{"compound": "CdMgS2", "space_group": "I41/amd, no. 141", "method": "DFT-r2SCAN", "calculated smallest direct band-gap energy Eg,dir [eV]": 2.09}
{"compound": "CrCs3Se4", "space_group": "Aem2, no. 39", "method": "DFT-HSE06", "calculated smallest direct band-gap energy Eg,dir [eV]": 0.71}
{"compound": "FeNiLi4O6", "space_group": "C2, no. 5", "method": "DFT-HSE06", "calculated smallest direct band-gap energy Eg,dir [eV]": 2.72}
{"compound": "PdNiY2O6", "space_group": "C2/m, no. 12", "method": "DFT-HSE06", "calculated smallest direct band-gap energy Eg,dir [eV]": 2.93}
{"compound": "Na2MgSnSe4", "space_group": "C2", "method": "r²SCAN+rVV10", "calculated smallest direct band-gap energy Eg,dir [eV]": 1.89, "calculated electronic band gap Eg with SOC included [eV]": 1.81}
{"compound": "Zn2SiO4", "space_group": "R-3", "method": "DFT-HSE06", "calculated smallest direct band-gap energy Eg,dir [eV]": 4.84, "calculated electronic band gap Eg with SOC included [eV]": 4.84, "expt.": "band gap = 5.4 eV (willemite)"}
{"compound": "Fe2MnTlCl8", "space_group": "P1, no. 1", "method": "DFT-HSE06", "calculated smallest direct band-gap energy Eg,dir [eV]": 1.53, "calculated electronic band gap Eg with SOC included [eV]": 1.50}
{"compound": "Al6Cd4O12Te", "space_group": "I-43m, no. 217", "method": "DFT-r2SCAN", "calculated smallest direct band-gap energy Eg,dir [eV]": 3.14, "calculated electronic band gap Eg with SOC included [eV]": 3.01}
{"compound": "VBF5", "space_group": "C2/c, no. 15", "method": "DFT-HSE06", "calculated smallest direct band-gap energy Eg,dir [eV]": 4.44}
{"compound": "AmO2", "space_group": "Fm-3m", "method": "DFT-HSE06", "calculated smallest direct band-gap energy Eg,dir [eV]": 1.36}
{"compound": "Mo2VSe2S4", "space_group": "P3m1, no. 156", "method": "DFT-HSE06", "calculated smallest direct band-gap energy Eg,dir [eV]": 1.38}
{"compound": "SnAg2F7", "space_group": "C2/c, no. 15", "method": "DFT-HSE06", "calculated smallest direct band-gap energy Eg,dir [eV]": 0.84, "calculated electronic band gap Eg with SOC included [eV]": 0.73}